Calculated properties

At the r2SCAN+D4 with independent particles and HSE06's gap level, (PCl4)(TeCl5) [P4/n] shows a spread of the absorption onset energy E_onset between polarisations of 0.57 eV.
According to r2SCAN with independent particles and HSE06's gap, RbBaLaTi3O9 [Cm] (gap: HSE06, wavelength: 1550, thickness: 500) has a spread of the absorption onset energy E_onset between polarisations of 0.37 eV, an α at λ = 1550 nm of 0.00 per μm, an independent-particle electronic dielectric constant of 4.94 and an Abbe number of 22.3.
At the r2SCAN with independent particles and HSE06's gap level, Li2Mg2S3 [R-3m] (gap: HSE06, wavelength: 589, thickness: 500) shows a spread of the absorption onset energy E_onset between polarisations of 0.10 eV, an α at λ = 589 nm of 0.00 per μm, an independent-particle electronic dielectric constant of 4.61 and an Abbe number of 24.2.
According to an independent-particle absorption spectrum (r2SCAN, shifted to G0W0's gap), LaSbO3 [I4mm] has a spread of the absorption onset energy E_onset between polarisations of 0.82 eV and a theoretical optical absorption edge minus bandgap of 0.06 eV.
According to r2SCAN+rVV10 with independent particles and HSE06's gap, C-type scandium oxide (gap: HSE06, wavelength: 589, thickness: 500) has a spread of the absorption onset energy E_onset between polarisations of 0.00 eV, an α at λ = 589 nm of 0.00 per μm, an independent-particle electronic dielectric constant of 3.92 and an Abbe number of 41.2. As measured, it has an electronic permittivity of 4 (from n squared).
According to r2SCAN+rVV10 with independent particles and HSE06's gap, Rb2H(OH) [Cm] (gap: HSE06, wavelength: 589, thickness: 500) has a spread of the absorption onset energy E_onset between polarisations of 0.22 eV, an α at λ = 589 nm of 0.00 per μm, an independent-particle electronic dielectric constant of 2.63 and an Abbe number of 28.5.
At the r2SCAN with independent particles and HSE06's gap level, CaSnSiS4 [Pnma] (gap: HSE06, wavelength: 589, thickness: 500) shows a spread of the absorption onset energy E_onset between polarisations of 0.03 eV, an α at λ = 589 nm of 0.00 per μm, an independent-particle electronic dielectric constant of 5.59 and an Abbe number of 11.4.
According to r2SCAN+rVV10 with independent particles and HSE06's gap, Li11Si6As5Te22 [C2] (gap: HSE06, wavelength: 589, thickness: 30) has a spread of the absorption onset energy E_onset between polarisations of 0.14 eV, an α at λ = 589 nm of 18.38 per μm, a maximum theoretical power conversion efficiency (PCE) of a solar absorber layer 30 nm thick of 16.9 % and an independent-particle electronic dielectric constant of 13.00.